First-principles data

Formula & System & Functional & Remark & Energy difference from the polar Pca2_1 phase, E − E(Pca2_1) [meV per formula unit] \\
\hline
vacancy-compensated Gd-doped HfO₂ in the antipolar Pbca structure, 6.25% Gd on cation sites, 1.56% V_O on O sites & fully relaxed Hf₃₀Gd₂O₆₃ supercell, one special quasi-random structure & LDA & not checked against measurements & -10.8 \\
antipolar orthorhombic ZrO₂ (Pbca) with 3.12% of the cations replaced by Ta and 1.56% of the anions by N & fully relaxed Zr₃₁TaO₆₃N supercell, one special quasi-random structure & r2SCAN & not checked against measurements & -8.1 \\
tetragonal (P42/nmc) ZrO2 with Al on 18.8% of the cation sites and compensating vacancies on 4.69% of the O sites & stress-free, one quasi-random Zr26Al6O61 cell & r²SCAN+rVV10 & this method missed its lab check; the polar phase is strongly distorted; the tetragonal cell is distorted, and is tetragonal only on average & -86.1 \\
dual cation-doped m-ZrO₂ (P21/c) with La on 6.25% and Si on 3.12% of cation sites and charge-compensating vacancies on 1.56% of O sites & fully relaxed Zr₂₉La₂SiO₆₃ supercell, one special quasi-random structure & LDA & not checked against measurements; the monoclinic phase is strongly distorted & -14.4 \\
tetragonal (P42/nmc) HfO2 with N on 3.12% of the anion sites and compensating vacancies on 1.56% of the O sites & stress-free, Hf32O61N2 cell & HSE06 on r²SCAN+rVV10 geometries & the same calculation in r2SCAN+rVV10 missed its lab check; the tetragonal cell is distorted, and is tetragonal only on average & 55.2 \\
tetragonal (P42/nmc) HfO2 with Zr on 25% of the cation sites, with the dopants filling adjacent cation planes in turn, normal to the polar phase's b axis & stress-free, Hf24Zr8O64 cell & PBEsol & the same calculation in r2SCAN+rVV10 missed its lab check & 63.0 \\
erbium-doped tetragonal ZrO₂ (space group P42/nmc) with Er on 12.5% of its cation sites and compensating vacancies on 3.12% of its O sites & fully relaxed Zr₂₈Er₄O₆₂ supercell, one special quasi-random structure & PBEsol & the same calculation in r2SCAN+rVV10 missed its lab check; a more distorted form of the stress-free polar phase is lower & -46.7 \\
non-polar Pbcn phase of Hf₀.₅Zr₀.₅O₂ with 3.12% of the cations replaced by Pb and 1.56% of the O sites vacant for charge compensation & fully relaxed Zr₁₆Hf₁₅PbO₆₃ supercell, one special quasi-random structure & PBEsol & not checked against measurements & 90.5 \\
antipolar ZrO₂ (orthorhombic, Pbca, No. 61) with an overall Si cation-site occupancy of 6.25% and dopants filling consecutive cation planes in sequence parallel to the polar phase's ac plane & σ = 0, Zr₃₀Si₂O₆₄ supercell & LDA & not checked against measurements & 3.3 \\
non-polar orthorhombic (Pbcn) Hf0.5Zr0.5O2 with Lu on 6.25% of the cation sites and compensating vacancies on 1.56% of the O sites & stress-free, one quasi-random Hf15Zr15Lu2O63 cell & PBEsol & not checked against measurements & 110.7 \\
tetragonal polymorph of Hf₀.₅Zr₀.₅O₂ (P42/nmc) with 12.5% of its cation sites taken by Al and 12.5% by Ta & fully relaxed Hf₁₂Zr₁₂Al₄Ta₄O₆₄ supercell, one special quasi-random structure & r²SCAN+rVV10 & this method missed its lab check; the tetragonal cell is distorted, and is tetragonal only on average & -7.0 \\
antipolar HfO₂ (orthorhombic, Pbca, No. 61) with cation-site occupancies of 6.25% Y and 3.12% Ti and a compensating O-site vacancy fraction of 1.56% & fully relaxed Hf₂₉Y₂TiO₆₃ supercell, one special quasi-random structure & PBEsol & not checked against measurements & -13.3 \\
6.25 cat.% Ce-doped tetragonal HfO₂ (P42/nmc), dopants filling adjacent cation planes in turn normal to the polar-phase b axis & σ = 0, Hf₃₀Ce₂O₆₄ supercell & r²SCAN+rVV10 & this method missed its lab check & 69.5 \\
vacancy-compensated Ni-doped ZrO₂ in the antipolar Pbca structure, 3.12% Ni on cation sites, 1.56% V_O on O sites & fully relaxed Zr₃₁NiO₆₃ supercell, one special quasi-random structure & LDA & not checked against measurements & -4.1 \\
tetragonal ZrO₂ in P42/nmc with Y at 12.5% and Si at 6.25% of the cation sites and O vacancies at 3.12% of the O sites for charge neutrality & fully relaxed Zr₂₆Y₄Si₂O₆₂ supercell, one special quasi-random structure & r²SCAN+rVV10 & this method missed its lab check & -76.8 \\
vacancy-compensated Zn-doped ZrO₂ in the antipolar Pbca structure, 3.12% Zn on cation sites, 1.56% V_O on O sites & fully relaxed Zr₃₁ZnO₆₃ supercell, one special quasi-random structure & LDA & not checked against measurements & -8.5 \\
Ta,N-codoped monoclinic HfO₂ (P21/c) with Ta on 12.5% of cation sites and N on 6.25% of anion sites & fully relaxed Hf₂₈Ta₄O₆₀N₄ supercell, one special quasi-random structure & r2SCAN & not checked against measurements & -76.5 \\
t-phase ZrO₂ (space group P42/nmc) with 12.5 cation% Te & fully relaxed Zr₂₈Te₄O₆₄ supercell, one special quasi-random structure & r2SCAN & the same calculation in r2SCAN+rVV10 missed its lab check; the tetragonal cell has distorted in this method & 60.7 \\
tetragonal (P42/nmc) ZrO2 with Cd on 3.12% of the cation sites and compensating vacancies on 1.56% of the O sites & stress-free, one quasi-random Zr31CdO63 cell & r²SCAN+rVV10 & this method missed its lab check & 17.0 \\
lutetium-doped tetragonal HfO₂ (space group P42/nmc) with Lu on 6.25% of its cation sites and compensating vacancies on 1.56% of its O sites & fully relaxed Hf₃₀Lu₂O₆₃ supercell, one special quasi-random structure & r²SCAN+rVV10 & this method missed its lab check & 45.9 \\
P21/c HfO₂ with 6.25% Al on the cation sublattice, 1.56% compensating vacancies on the O sublattice and sequential dopant filling of adjacent (010) cation planes (indexed in the polar cell) & σ = 0, Hf₃₀Al₂O₆₃ supercell & r²SCAN+rVV10 & not checked against measurements & -43.6 \\
nonpolar orthorhombic Pbcn polymorph of HfO₂ in which Sc occupies 12.5% of the metal positions and F occupies 6.25% of the anion positions & fully relaxed Hf₂₈Sc₄O₆₀F₄ supercell, one special quasi-random structure & r²SCAN+rVV10 & not checked against measurements & 72.0 \\
antipolar orthorhombic (Pbca) Hf0.5Zr0.5O2 with Cr on 6.25% of the cation sites and compensating vacancies on 1.56% of the O sites & stress-free, one quasi-random Hf15Zr15Cr2O63 cell & r²SCAN+rVV10 & not checked against measurements & -10.1 \\
tetragonal polymorph of ZrO₂ (P42/nmc) with 12.5% of its cation sites taken by La and 12.5% by Ta & fully relaxed Zr₂₄La₄Ta₄O₆₄ supercell, one special quasi-random structure & LDA & the same calculation in r2SCAN+rVV10 missed its lab check; the polar phase is strongly distorted & -45.8 \\